Computed values

bare Ru(0001) versus α-cristobalite SiO2(101) with 4.9 OCH3 per nm², initial uptake of tricarbonyl(trimethylenemethane)ruthenium with no inhibitor, precursor at 10 Pa by transition-state theory on r²SCAN+rVV10 (no better than guessing on published processes) (remark: this method missed its lab check on sticking probabilities; first steps on ideal surfaces, not a film's selectivity; this approach missed its lab check on selectivity; uptake on Ru(0001) may be too high) → log10 of the uptake rate on Ru(0001) over that on methoxylated cristobalite (150 °C) 20.3, log10 of the uptake rate on Ru(0001) over that on methoxylated cristobalite (250 °C) 17.2, log10 of the uptake rate on Ru(0001) over that on methoxylated cristobalite (350 °C) 15.1
clean NiSi(010) facet (space group No. 62 in the Pnma setting, shortest lattice vector b), tetrakis(dimethylamido)hafnium adsorbed on a full inhibitor layer of butanethiol (bound by BuSH → C4H9S* + H*; 4.4 per nm²), less one molecule per cell,, 1.13 nm² cell by r²SCAN+rVV10 (remark: not checked against measurements; crowded by its periodic images; the reference layer relaxed to a lower form; the slab has a lower form) → molecular adsorption energy (negative if bound) -0.65 eV